Calculated properties

## amorphous Ga2O3 (a-Ga2O3), O atom (neighbours Ga at 1.81 Å (which has 4 O), Ga at 1.87 Å (5 O), Ga at 2.03 Å (6 O); 3.82 Å from the defect) at interstitial H (charge -1; as H on metal; nearest metals Ga at 1.6 Å, Ga at 1.8 Å, Ga at 2.8 Å, Ga at 2.8 Å and Ga at 3.0 Å)
LAK on r2SCAN geometries results
remark: such values missed their lab check; a learned potential made the glass; usually not the lowest form at this charge; includes a lasting rearrangement of the glass
quadrupole coupling C_Q of ¹⁷O: 3.32 MHz
field-gradient asymmetry η: 0.57

## CH2OH* → CHOH* + H* on the Al-terminated D0₂₃ ZrAl3(110) surface
harmonic transition-state theory on RPBE//rev-vdW-DF2 results
log10 of the forward rate constant in s⁻¹ (200 °C): -3.3
log10 of the forward rate constant in s⁻¹ (300 °C): -0.5
log10 of the forward rate constant in s⁻¹ (400 °C): 1.4
log10 of the backward rate constant in s⁻¹ (300 °C, per site at unit coverages): 4.4

## N/Ir(100) with 13.6 N atoms nm⁻² adsorbed on the originally clean surface, 1.18 nm² slab cell
r2SCAN+rVV10 results
remark: a rebuilt layer, which a real surface needn't reach
mean Bader charge before the modification (surface Ir bonded to 2 N of the added atoms): -0.03 e
mean Bader charge after the modification (surface Ir bonded to 2 N of the added atoms): 0.51 e
mean length of the intact back bonds to Ir before the modification (surface Ir bonded to 2 N of the added atoms): 2.677 Å
mean length of the intact back bonds to Ir after the modification (surface Ir bonded to 2 N of the added atoms): 2.761 Å

## the aqueous oxidation of the Ge-H bond of Ge(SiH3)3-H (a cluster model of SiGe) by ClO⁻, 3 further explicit waters, etchant at 1 mol/L, one-step oxidation
ωB97M-V/SMD//B3LYP-D4 results
remark: this method missed its lab check
Gibbs energy of the reactant complex relative to the separated reactants (25 °C): 37.8 kJ/mol
Gibbs energy of the transition state relative to the separated reactants (Ge-O forms, H-O forms, Ge-H breaks and O-Cl breaks, 25 °C): 113.1 kJ/mol
Gibbs energy of the product complex relative to the separated reactants (25 °C): -300.8 kJ/mol

## 4H-SiC (P63mc), Al on Si's site next to Si on C's site, 4H polytype, charge 0, spin 1/2, on the quasi-cubic site of C and the quasi-cubic site of Si, about C3v symmetry, nucleus: Si with 4 C at 1.90 Å, 3.2 Å from the atom with the most spin
HSE06 results
remark: the isotropic part lacks core polarization
isotropic ²⁹Si hyperfine coupling a: -24.4 MHz
axial ²⁹Si hyperfine coupling b (A∥ = a + 2b): -0.32 MHz

## amorphous HfO2 film on amorphous In3GaZn2O8, O atom (bonded to 2 Zn at 1.97 to 2.04 Å, 1 Hf at 2.09 Å and 1 In at 2.17 Å; 2.1 Å from the defect's centre; 1.2 Å into the amorphous In3GaZn2O8 from the interface) at an O vacancy with added NH (charge +6; 0.7 Å into the amorphous In3GaZn2O8 from the interface) in a stack
HSE06 results
remark: one small model of the interface; includes a wider rearrangement of the stack; atoms move off their sites; the passivant doesn't stay bonded at the defect; a lower structure may be missing
intrinsic-atomic-orbital (IAO) charge of O (ground state): -1.07 e

## gas-phase protolysis NbCp(CO)4 + CH3OH → Nb(CH3O)(CO)4 + CpH
ωB97X-D3(BJ) results
Nb-O distance (new bond in the first product): 1.90 Å
Nb-O Mayer bond order (new bond in the first product): 0.89
Hirshfeld charge on the Nb in the first product: 0.49 e
H-C distance (new bond in the second product): 1.11 Å
H-C Mayer bond order (new bond in the second product): 0.92

## Al(CH3)2Cl adsorbed on Al-terminated RuAl(100) precovered with 1.9 PF3 per nm², 1.07 nm² cell
RPBE//rev-vdW-DF2 results
remark: the same calculation in rev-vdW-DF2 missed its lab check on clean surfaces; an adsorbed state may be short-lived
adsorption energy (negative if bound): -0.86 eV
change in adsorption energy from the clean surface (positive if weaker): 0.02 eV

## H_i defect in amorphous In-Ga-Sn-Zn oxide (In:Ga:Sn:Zn = 2:1:1:2), site-averaged
HISS results
remark: a learned potential made the glass; not checked against measurements; only 9 of 18 sites gave a value; in r2SCAN it would probably ionise first at some sites; a larger cell would probably lower r2SCAN's barrier at most sites
lowest single-hop barrier (charge -1, from H on metal to a hydroxyl): 1.34 eV

## the reaction Rh(EtCp)(chd)* → Rh(EtCp)* + chd* on Rh(100), chd: 1,3-cyclohexadiene
rev-vdW-DF2 results
remark: this method missed its lab check; the path may rise further; only an estimate, as no saddle converged
activation barrier from the adsorbed reactant: 0.19 eV
energy of the transition state relative to the gas-phase reactant: -1.67 eV

## bare wurtzite ZnO(10-10), surface Zn atom (bonded to 3 O, and to C of the adsorbate; 0.3 Å above the adsorbate-free surface's top heavy atom; one of 2 alike) beside the adsorbed product of the step AlMe2* → AlMe* + Me* (earlier: AlMe3 monomer dissociates at its bond to Me), coverage 0.75 per nm²
HSE06 ΔSCF on r2SCAN+rVV10 geometries results
remark: its lab check passed, but had no case like this; its calibration, in a metal, may not carry over; the product may have lower forms
core-level Zn 2p3/2 binding energy (from the vacuum level of the adsorbate-free surface, calibrated to one measured line): 1026.08 eV

## SiHCl3 adsorbed on Si-terminated TaSi2(10-12) precovered with 7.9 Br per nm², slab cell with a surface area of 1.53 nm²
rev-vdW-DF2 results
remark: this method missed its lab check on clean surfaces; the surface itself rearranges; the layer has a lower arrangement that the search missed; may include a further rebuilding of the surface
adsorption energy (negative if bound): -0.34 eV